DFT results

crystal & symmetry & system & lab value & method & energy of formation [eV per atom] \\
\hline
Cd2GeO4 & Fddd & - & - & DFT-r2SCAN & -1.56 \\
HgMoO$_{4}$ (mercuric molybdate) & C2/c & - & - & r2SCAN+D4 & -1.61 \\
AcRh & Cmcm & - & - & DFT-PBE & -0.65 \\
V$_{3}$SiN & Cmcm & - & - & DFT-r2SCAN & -0.90 \\
Pb3Br7 & C2/m & - & - & r2SCAN+rVV10 & -0.91 \\
Pt$_{2}$InSb & Pmmn & - & - & DFT-r2SCAN & -0.56 \\
CsLiO & P4/nmm & - & - & HSE06+D3 & -1.56 \\
fcc lanthanum metal & - & without spin polarization & - & DFT-r2SCAN & 0.01 \\
Na$_{2}$SrO$_{2}$ & P$\bar{3}$m1 & - & - & DFT-r2SCAN & -1.99 \\
ordered Sn$_{0.5}$Ge$_{0.5}$O & P2$_{1}$ & - & - & vdW-DF3-opt2 & -1.37 \\
Cs$_{4}$GeO$_{4}$ & P$\bar{1}$ & - & - & DFT-r2SCAN & -1.75 \\
PdSn$_{3}$ & Cmce & - & - & r2SCAN+rVV10 & -0.25 \\
RbLaPt4 & F-43m & - & - & r2SCAN+rVV10 & -0.70 \\
CdCl$_{2}$ (cadmium(II) chloride) & P$\bar{3}$m1 & - & CdCl2 (R-3m): formation enthalpy = -391.5 kJ/mol, or -1.353 eV/atom (298 K) & r2SCAN+rVV10 & -1.43 \\
BaAu$_{2}$I$_{4}$ & I4$_{1}$/a & - & - & r2SCAN+rVV10 & -0.85 \\
Li2HfPtSb2 & P-4m2 & - & - & r2SCAN+rVV10 & -0.67 \\
Zr$_{3}$ICl$_{2}$ & C2/m & - & - & optB86b-vdW & -1.20 \\
Tb2HfN2S2 & P2/m & - & - & DFT-r2SCAN & -2.12 \\
TlGaF$_{4}$ & C2/c & - & - & r2SCAN+rVV10 & -2.67 \\
KPbLaF$_{6}$ & Imm2 & - & - & DFT-r2SCAN & -3.51 \\
RbNaRu$_{3}$As$_{3}$ & P4mm & - & - & r2SCAN+rVV10 & -0.43 \\
LaTaC2 & R-3m & - & - & DFT-r2SCAN & -0.30 \\
BaLuInTe$_{4}$ & Pnma & - & - & r2SCAN+rVV10 & -1.31 \\
Ba$_{3}$Ag$_{4}$S$_{5}$ & P6$_{3}$/mmc & - & - & r2SCAN+rVV10 & -1.27 \\
Eu$_{2}$Pd$_{4}$As$_{3}$ & I$\bar{4}$m2 & - & - & DFT-r2SCAN & -0.94 \\
ZrSnO$_{4}$ & P2/c & - & - & r2SCAN+rVV10 & -2.83 \\
ordered Na$_{0.5}$Li$_{1.5}$O & P$\bar{4}$m2 & - & - & DFT-r2SCAN & -1.71 \\
corundum-type Mg4Ta2O9 & P-3c1 & - & - & DFT-r2SCAN & -3.10 \\
TlInF$_{6}$ & R$\bar{3}$ & - & - & r2SCAN+rVV10 & -2.41 \\
Cd(NH$_{3}$)$_{2}$Cl$_{2}$ (diamminedichlorocadmium) & Cmm2 & - & Cd(NH3)2Cl2 (Cmmm): formation enthalpy = -152 kcal/mol (298 K) & r2SCAN+rVV10 & -0.74 \\
PrPdP & P6$_{3}$/mmc & - & - & DFT-r2SCAN & -1.38 \\
Zr$_{2}$HSe & P3m1 & - & - & BEEF-vdW & -0.68 \\